First-principles data

Crystal & Space group & Method & Magnetic moment per atom [Bohr magnetons per atom] \\
\hline
monoclinic SrSb$_{2}$ & No. 11 & r2SCAN+rVV10 & 0.0 \\
hexagonal Y$_{6}$NiCu$_{5}$Si$_{6}$ & No. 189 & PBEsol & 0.0 \\